Computed values

| Formula | System | Method | Remark | Transition level above valence band of amorphous ZrO2 (+2/+1) [eV] |
|---|---|---|---|---|
| interstitial O near the interface of amorphous ZrO2 on amorphous Al2O3 | 5.3 Å into the amorphous ZrO2 from interface 1, bonded to 1 O + 2 Zr at charge +2, bonded to 3 Zr at charge -2 | r2SCAN meta-GGA | one site in one model; the glass itself may hold the carrier; the defect moves or rebonds away from this site; the same calculation in HSE06 missed its lab check | 0.03 |